First-principles data

1. Sc1 Tc2 (I4/mmm, no. 139): r²SCAN volume per atom 16.0 Å3/atom
2. Ca1 F5 Ni1 (C2/c, no. 15): r²SCAN+U maximum local magnetic moment 0.90 μB, μ_0M_s 0.00 T, magnetic energy difference ΔE = E_other − E_FM (lowest-energy other order) -37 meV per magnetic atom
3. Mo1 N2 Zn1 (P63mc, no. 186): HSE N_v*K* (electrons, HSE06) 4.5, m_e* (HSE06, lightest direction) 0.33 mₑ, m_e* (HSE06, heaviest direction) 0.92 mₑ, smallest HSE06-calculated vertical energy difference between the electron band and the next band near the CB edge 1.04 eV, assured Fermi surface complexity factor for electrons from HSE06 4.5, assured conduction-band density of states effective mass at the HSE06 level 1.58 mₑ
4. Pt7 Se8 (P-3m1, no. 164), spin-orbit: if heavy: the Boltzmann equation for a metal (r²SCAN, scaled by Ziman's formula, with PBEsol's spin-orbit correction) phonon-limited resistivity at 77 K from the Ziman formula (r2SCAN, including any spin-orbit correction) 6.29 μΩ-cm
5. AgMgF5 (C2/c), wavelength: 193: HSE 193 nm refractive index calculated with the HSE06 hybrid functional 1.77, birefringence at 193 nm from the HSE06 band structure 0.608
6. Ag5 Co3 Mn1 Ni1 O10 (C2, no. 5): r²SCAN+U volume per atom 11.2 Å3/atom
7. CaSb2O4 (C2/m): r²SCAN formation energy -2.02 eV/atom
8. ScInSb2B3N3Te6 (P3): rev-vdW-DF2 theoretical density 5.17 g/cm^3, formation energy ΔE_cp relative to the most competing phases 22 meV per atom
9. Cu1 Ge3 La2 (P-6m2, no. 187): r²SCAN magnetic moment 0.00 Bohr magnetons per atom
10. Mg1 Sc1 Zn2 (Fm-3m, no. 225): r²SCAN theoretical density 4.76 g/cm^3, formation energy ΔE_cp relative to the most competing phases -27 meV per atom, E_coh per atom 2.50 eV/atom, total density of states (TDOS) at E_F 0.34 per eV per atom
11. cubic BaZrO3 (Pm-3m): r²SCAN+rVV10 incompressibility 168 GPa
12. RbBaSb (P63/mmc): r²SCAN+rVV10 volume per atom 39.6 Å3/atom
13. Sr3AuSi3 (C2/m): revTPSS volume per atom 26.2 Å3/atom
14. Ag2 Mg1 Sn1 Te4 (I-4, no. 82), temperature: 900, bands: hse06, carriers: electrons, doping: 19: phonons at Γ and the response to a field (r²SCAN+rVV10) static dielectric constant used in AMSET 11.3, effective polar optical phonon energy ħω_po 21 meV
15. Ni3GeO8 (R-3m), temperature: 300: r²SCAN largest eigenvalue of κ_lat (r2SCAN, phonon BTE, T = 300 K) 61.42 W/(m·K), mean κ_lat at 300 K with no phonon–isotope scattering (r2SCAN phonon BTE) 60.01 W/(m·K), 4ph scattering rate Γ_4ph normalised by the total rate for heat-carrying modes at 300 K (BTE with r2SCAN force constants) 2.0 %, cutoff MFP giving half of the total lattice thermal conductivity at 300 K by the BTE with the r2SCAN meta-GGA 153.6 nm, lattice contribution to the thermal conductivity along a at 300 K (Boltzmann transport, r2SCAN functional) 53.30 W/(m·K), lattice thermal conductivity along the b axis at 300 K (BTE, r2SCAN) 53.30 W/(m·K)
16. pyrochlore Y2Ge2O7 (Fd-3m): HSE formation energy -2.71 eV/atom